Task: estimate the DFT-PBEsol result for zinc blende MnS (remark: in its own antiferromagnetic order).
Answer: magnetization M 0.00 Bohr magnetons per atom

Task: estimate the revPBE+D3 result for melilite-type CdGe<sub>2</sub>OS<sub>6</sub>Sr<sub>2</sub>.
Answer: E<sub>f</sub> -1.28 eV per atom

Q: What does optB86b-vdW give for BaV6O11 (space group P63/mmc)?
A: The E<sub>f</sub> is -2.63 eV per atom.

Task: estimate the RPBE result for AlBr<sub>3</sub> (space group P2<sub>1</sub>/c) (remark: it relaxed far from the starting structure).
Answer: calculated smallest direct band-gap energy E<sub>g</sub>,dir 4.33 eV